First-principles data

* V2O3F3 [P1]: DFT (r2SCAN) mass density 3.37 g/cm3, E$_{coh}$ per atom 5.36 eV/atom
* L12 ScAl$_3$: DFT (r2SCAN) mean interband contribution to Im ε between 800 and 2500 nm 12.1, volume-normalized absorption cross-section of a small spherical particle in water, averaged over λ = 700–1350 nm 5.1 μm² per μm³, volume-normalized absorption cross-section of a small spherical particle in water, averaged over λ = 400–700 nm 9.6 μm² per μm³